PBEsol+D3 gives rhombohedral Cd₅S₃Se₂ [R3m] an atomic volume of 25.7 Å3/atom.
HSEsol gives a 2D sheet of HfZrS₂Se₂ a computed minimum direct band gap of 1.329 eV.